oxygen vacancy near the a-La2O3/a-HfO2 interface, 2.3 Å into the amorphous HfO2 from interface 1, at a site bonded to 3 Hf by HSE06 (remark: one site in one model; this method missed its lab check) -> isotropic Hf-177 hyperfine coupling of the atom with the most spin (charge state +1) 201.1 MHz